First-principles data

[HSE06 with spin–orbit coupling] BiTe2 in C2/m, no. 12, hole-type charge carriers: S at carrier concentration 1e+18 cm⁻³ and T = 900 K = 9 uV/K
[r²SCAN with spin–orbit coupling] Lu3BC3 in Cmcm, no. 63, electrons as charge carriers (remark: The undoped crystal's own electrons and holes change the coefficient by 10 μV/K or more up to 10²¹ per cm³ at 300 K, up to 10²¹ at 600 K and up to 10²¹ at 900 K, and the second set's often at heavier doping and lower temperature too. Those values hang on the overlap, and on giving electrons and holes the same relaxation time. r2SCAN can close a real gap): S at carrier concentration 1e+20 cm⁻³ and T = 900 K = -7 uV/K, S at carrier concentration 1e+21 cm⁻³ and T = 900 K = -14 uV/K
[HSE06 with spin–orbit coupling] LaMgB3O7 in Cmme, holes: S at carrier concentration 1e+18 cm⁻³ and T = 900 K = 887 uV/K, S at carrier concentration 1e+19 cm⁻³ and T = 900 K = 689 uV/K, S at carrier concentration 1e+20 cm⁻³ and T = 900 K = 490 uV/K, S at carrier concentration 1e+21 cm⁻³ and T = 900 K = 295 uV/K
[HSE06 with spin–orbit coupling] ordered Hg0.25Zn0.75O in Pmn2_1, no. 31, hole-type charge carriers: S at carrier concentration 1e+18 cm⁻³ and T = 900 K = 759 uV/K, S at carrier concentration 1e+19 cm⁻³ and T = 900 K = 576 uV/K, S at carrier concentration 1e+20 cm⁻³ and T = 900 K = 380 uV/K, S at carrier concentration 1e+21 cm⁻³ and T = 900 K = 197 uV/K
[HSE06 with spin–orbit coupling] Ir2ZnB2 in I4/mmm, no. 139, electrons as charge carriers: S at carrier concentration 1e+18 cm⁻³ and T = 900 K = 19 uV/K, S at carrier concentration 1e+19 cm⁻³ and T = 900 K = 19 uV/K, S at carrier concentration 1e+20 cm⁻³ and T = 900 K = 15 uV/K, S at carrier concentration 1e+21 cm⁻³ and T = 900 K = -22 uV/K
[HSE06 with spin–orbit coupling] zinc oxide (ZnO) in P3m1, no. 156, hole-type charge carriers: S at carrier concentration 1e+21 cm⁻³ and T = 900 K = 215 uV/K
[HSE06 with spin–orbit coupling] LuN in Fm-3m, electrons: S at carrier concentration 1e+18 cm⁻³ and T = 900 K = -467 uV/K, S at carrier concentration 1e+19 cm⁻³ and T = 900 K = -368 uV/K, S at carrier concentration 1e+20 cm⁻³ and T = 900 K = -184 uV/K
[HSE06 with spin–orbit coupling] tantalum triselenide (TaSe3) in P2_1/m, no. 11, hole-type charge carriers: S at carrier concentration 1e+18 cm⁻³ and T = 900 K = 5 uV/K, S at carrier concentration 1e+19 cm⁻³ and T = 900 K = 8 uV/K
[HSE06 with spin–orbit coupling] AgBSe2 in I-42d, no. 122, electrons as charge carriers: S at carrier concentration 1e+18 cm⁻³ and T = 900 K = -547 uV/K, S at carrier concentration 1e+19 cm⁻³ and T = 900 K = -352 uV/K, S at carrier concentration 1e+20 cm⁻³ and T = 900 K = -181 uV/K, S at carrier concentration 1e+21 cm⁻³ and T = 900 K = -109 uV/K
[HSE06 with spin–orbit coupling] Ca5Ta4O15 in P-3c1, no. 165, hole-type charge carriers (remark: The holes are so heavy that they may hop rather than move in bands, which the calculation assumes): S at carrier concentration 1e+18 cm⁻³ and T = 900 K = 890 uV/K, S at carrier concentration 1e+19 cm⁻³ and T = 900 K = 691 uV/K, S at carrier concentration 1e+20 cm⁻³ and T = 900 K = 493 uV/K, S at carrier concentration 1e+21 cm⁻³ and T = 900 K = 295 uV/K
[r²SCAN with spin–orbit coupling] Sr3Rh8B6 in Fmmm, no. 69, hole-type charge carriers (remark: The undoped crystal's own electrons and holes change the coefficient by 10 μV/K or more up to 10²¹ per cm³ at 300 K, up to 10²¹ at 600 K and up to 10²¹ at 900 K, and the second set's often at heavier doping and lower temperature too. Those values, of which some even have their sign reversed, hang on the overlap, and on giving electrons and holes the same relaxation time. r2SCAN can close a real gap): S at carrier concentration 1e+18 cm⁻³ and T = 900 K = 3 uV/K, S at carrier concentration 1e+19 cm⁻³ and T = 900 K = 3 uV/K, S at carrier concentration 1e+21 cm⁻³ and T = 900 K = -3 uV/K
[HSE06 with spin–orbit coupling] YAgO2 in P63/mmc, electrons: S at carrier concentration 1e+21 cm⁻³ and T = 900 K = -89 uV/K
[HSE06 with spin–orbit coupling] SnSiP3 in Pnma, no. 62, hole-type charge carriers: S at carrier concentration 1e+18 cm⁻³ and T = 900 K = -1 uV/K, S at carrier concentration 1e+19 cm⁻³ and T = 900 K = -1 uV/K, S at carrier concentration 1e+21 cm⁻³ and T = 900 K = -7 uV/K
[HSE06 with spin–orbit coupling] C4H14F5N2Sc in Ibam, electrons: S at carrier concentration 1e+18 cm⁻³ and T = 900 K = -851 uV/K, S at carrier concentration 1e+19 cm⁻³ and T = 900 K = -653 uV/K, S at carrier concentration 1e+20 cm⁻³ and T = 900 K = -454 uV/K, S at carrier concentration 1e+21 cm⁻³ and T = 900 K = -253 uV/K
[r²SCAN with spin–orbit coupling] D024 HfPt3 in P63/mmc, electrons (remark: The undoped crystal's own electrons and holes change the coefficient by 10 μV/K or more up to 10²¹ per cm³ at 300 K, up to 10²¹ at 600 K and up to 10²¹ at 900 K, and the second set's often at heavier doping and lower temperature too. Those values hang on the overlap, and on giving electrons and holes the same relaxation time): S at carrier concentration 1e+19 cm⁻³ and T = 900 K = -1 uV/K
[HSE06 with spin–orbit coupling] BaNb2O3(PO4)2 in R-3c, no. 167, hole-type charge carriers (remark: The holes are so heavy that they may hop rather than move in bands, which the calculation assumes): S at carrier concentration 1e+18 cm⁻³ and T = 900 K = 847 uV/K, S at carrier concentration 1e+19 cm⁻³ and T = 900 K = 648 uV/K, S at carrier concentration 1e+20 cm⁻³ and T = 900 K = 450 uV/K, S at carrier concentration 1e+21 cm⁻³ and T = 900 K = 254 uV/K